We ran PET-OMAD-S (machine-learned potential) on La2Pd2SiAs (space group P-6m2) and found that its compression modulus is 92 GPa. We ran PET-MAD-S 1.6 (machine-learned potential) on Al2B3As3Sb2 (space group Imm2) and found that its mean atomic volume is 19.0 Å^3/atom. When a (101)-oriented film of LaOBr (thickness ≈ 14 Å) is calculated with HSEsol, the EA is 0.89 eV. When substitutional Pb on the Bi site (4-fold site) in Ba2Pd4SbBi3 (space group C222) (1/9 substitution) is calculated with HSE06, the ΔE_sub is 0.18 eV.